First-principles data

| Crystal | Space group | Functional | net magnetization [μ_B/atom] |
|---|---|---|---|
| rhombohedral HfSrP2 | R-3m | HSE06+D3 | 0.0 |
| orthorhombic IrTh3C | Cmcm | r²SCAN | 0.0 |
| RaAsS3 | Cmc21 | r²SCAN+rVV10 | 0.0 |
| monoclinic LaBN | C2/m | r²SCAN | 0.0 |
| rhombohedral As8O13 | R3m | r²SCAN | 0.0 |
| monoclinic MgNa2SiS4 | Pc | GGA-PBEsol | 0.0 |
| Pb2CdO2I2 | C2/m | rev-vdW-DF2 | 0.0 |
| monoclinic Rb2CsI6Br | C2/m | r²SCAN+rVV10 | 0.0 |
| tetragonal HgAuBa4Sb2 | P4/mmm | r²SCAN+rVV10 | 0.0 |
| tetragonal In4SiS4 | I-4 | r²SCAN+rVV10 | 0.0 |
| orthorhombic CuHS | Pnma | r²SCAN+D4 | 0.0 |
| CeRhGeN | P4/nmm | r²SCAN | 0.0 |